DFT results

[DFT-PBEsol] Ag1 Cu2 Sn1 (100) surface (Pmmn, orthorhombic), 8.8 Å thick film: γ_surf = 0.89 J/m²
[DFT-PBE] C2 Si1 Ti1 (11-20) surface (P3m1, trigonal), 8.1 Å thick film (remark: doubtful: it includes the strain energy of another functional's geometry): γ_surf = 1.92 J/m²
[SevenNet-l3i5+D3(BJ) (machine-learned potential)] wolframite-type ScTaO4 (001) surface, 10.3 Å thick film: γ_surf = 1.58 J/m²
[PET-OMat-S (machine-learned potential)] P2 Ta1 V1 (100) surface (Imm2, orthorhombic), 6.5 Å thick film: γ_surf = 2.49 J/m²
[WC] CuPt-ordered In2AsSb (11-20) surface, 6.7 Å thick film: γ_surf = 0.50 J/m²
[MACE-MPA-0 (machine-learned potential)] GeSiN2O (Cc), (010) surface, 5.6 Å film: γ_surf = 1.66 J/m²
[DFT-PBEsol] W (Im-3m), (110) surface, 6.7 Å film: γ_surf = 3.68 J/m² [lab value: W (Im-3m): mean surface energy = 2.9 J/m² (crystal-vapour)]
[SevenNet-0 (machine-learned potential)] low quartz (SiO2), (0001) surface plane, 9.2 Å thick film: γ_surf = 2.20 J/m² [lab value: SiO2 (quartz, P3121): mean surface energy = 0.78 J/m² (powder)]
[WC] CuPt-ordered InAlP2 (11-20) surface (R3m, rhombohedral), 6.1 Å thick film (remark: doubtful: it includes the strain energy of another functional's geometry): γ_surf = 0.85 J/m²
[r²SCAN+rVV10] AuCu3-type YIn3 (111) surface, 5.3 Å thick film (remark: doubtful: it includes the strain energy of another functional's geometry): γ_surf = 0.97 J/m²
[DFT (r2SCAN)] zinc-blende TiC (110) surface, 5.0 Å thick film (remark: doubtful: it includes the strain energy of another functional's geometry): γ_surf = 2.13 J/m² [lab value: TiC (Fm-3m): mean surface energy = 1.19 J/m² (polycrystal)]
[PET-OMat-S (machine-learned potential)] C1 Ge1 Si2 (11-20) surface (P3m1, trigonal), 5.3 Å thick film: γ_surf = 1.01 J/m²
[optB88-vdW] zinc-blende ZnS (110) surface, 15.1 Å thick film (remark: doubtful: it includes the strain energy of another functional's geometry): γ_surf = 0.64 J/m²
[DFT (LDA)] H6 Li1 Na1 Si1 (110) surface (F-43m, cubic), 5.0 Å thick film (remark: doubtful: it includes the strain energy of another functional's geometry): γ_surf = 0.48 J/m²
[SevenNet-0 (machine-learned potential)] NiFe (C2/m), (100) surface, 8.3 Å film: γ_surf = 1.73 J/m²
[MACE-MPA-0 (machine-learned potential)] Ge1 Ni1 Si1 Ti1 (100) surface (Pmn21, orthorhombic), 5.7 Å thick film: γ_surf = 1.29 J/m²
[DFT-PBEsol] Al1 In1 N2 (11-20) surface (R3m, rhombohedral), 6.6 Å thick film: γ_surf = 1.57 J/m²
[PET-MAD-S 1.6 (machine-learned potential)] Hf1 N2 Ti1 (010) surface (C2/m, monoclinic), 7.7 Å thick film: γ_surf = 3.01 J/m²
[MS2] As1 Ga2 P1 (001) surface (C2/m, monoclinic), 13.4 Å thick film (remark: doubtful: it includes the strain energy of another functional's geometry): γ_surf = 1.01 J/m²
[PBEsol+D3] rutile MgF2 (P42/mnm), (100) surface, 4.7 Å film: γ_surf = 1.00 J/m²
[PET-OMAD-S (machine-learned potential)] Ge3 S1 Se1 Te1 (010) surface (Cm, monoclinic), 6.0 Å thick film: γ_surf = 0.49 J/m²
[DFT (LDA)] S4 Sn1 Zr1 (110) surface (Imma, orthorhombic), 10.2 Å thick film: γ_surf = 0.47 J/m²
[DFT (r2SCAN)] Au3Cu (Pm-3m), (111) surface, 9.2 Å film: γ_surf = 0.95 J/m²
[MACE-MPA-0 (machine-learned potential)] B19 TiPt (Pmma), (001) surface, 4.8 Å film: γ_surf = 1.55 J/m²
[SevenNet-l3i5+D3(BJ) (machine-learned potential)] O4 Ti1 Zr1 (100) surface (Pmma, orthorhombic), 9.7 Å thick film: γ_surf = 1.03 J/m²
[DFT (r2SCAN)] Hf1 O4 Ti1 (001) surface (C2/m, monoclinic), 6.5 Å thick film: γ_surf = 0.68 J/m²
[DFT-PBE] Cu3 In1 O2 (0001) surface (R-3m, rhombohedral), 13.0 Å thick film (remark: doubtful: it includes the strain energy of another functional's geometry): γ_surf = 0.01 J/m²
[PW91] Al1 N3 Sc2 (001) surface (I4/mmm, tetragonal), 13.1 Å thick film (remark: doubtful: it includes the strain energy of another functional's geometry): γ_surf = 0.92 J/m²
[DFT-PBEsol] PbBi (P4/mmm), (110) surface, 12.5 Å film (remark: doubtful: it includes the strain energy of another functional's geometry): γ_surf = 0.48 J/m²
[MACE-MPA-0 (machine-learned potential)] Ag1 Ga1 O2 (11-20) surface (P3m1, trigonal), 4.6 Å thick film: γ_surf = 0.13 J/m²
[MACE-MPA-0+D3(BJ) (machine-learned potential)] Mg5 O6 Zn1 (010) surface (Cmmm, orthorhombic), 12.7 Å thick film: γ_surf = 1.17 J/m²
[DFT-PBE] NiAs-type CrSb (10-10) surface (P63/mmc, hexagonal), 3.5 Å thick film: γ_surf = 0.91 J/m²